According to r2SCAN, Al on Ge's site in diamond-cubic Ge in Fd-3m (at the measured lattice, charge -1) has a mean Bader charge on 4 Ge atoms at 2.4 Å from the defect centre of -0.47 e and a mean Bader charge on 11 Ge atoms at 4.0 Å from the defect centre of 0.00 e.